H_i in a-Sn-Zn-O (Sn:Zn = 1:2), charge -1, hydroxyl O bonded to Zn at 2.06 and 2.09 Å and Sn at 2.41 Å, next O at 2.05 Å from H; r²SCAN (remark: a learned potential made the glass; this method's wavenumbers just missed their lab check); O-H stretching vibration wavenumber without anharmonic correction 3548 1/cm; d_O-H 0.976 Å; Bader charge of H 0.60 e
interstitial H in amorphous Sn-Zn oxide (Sn:Zn = 1:1), charge -1, as a hydroxyl whose O is bonded to Zn at 1.96 Å, Sn at 2.12 Å, with the next O 1.75 Å from H; r²SCAN (remark: a learned potential made the glass; this method's wavenumbers just missed their lab check); O-H stretching vibration wavenumber without anharmonic correction 3282 1/cm; d_O-H 0.989 Å; Bader charge of H 0.62 e